First-principles data

a vacuum-separated HfO2 (011) slab containing 7 cation planes and constructed from the non-centrosymmetric orthorhombic structure (space group Pca2_1) (bulk polarization along c, pristine surfaces) was studied in r2SCAN+rVV10 (remark: not checked against measurements; includes the effect of the field from its faces' net charge; it may have no barrier to the lower form; only metastable), where its surface excess stress per side of the slab, parallel to the 5.22 Å cell axis (negative if compressive) equals -1.37 N/m, its excess stress per surface transverse to the 5.22 Å cell edge (positive values tensile) equals 3.01 N/m and its magnitude of the shear component of the excess stress per face along the 5.22 Å axis equals 1.48 N/m.